Simulation summary

When Al4CuRh3La2 in #115 is calculated with r2SCAN, the calculated E_gap is 0.00 eV. We ran r2SCAN+rVV10 on Al2Bi2Ag2S3Cl8 in #190 and found that its bulk modulus B is 25 GPa.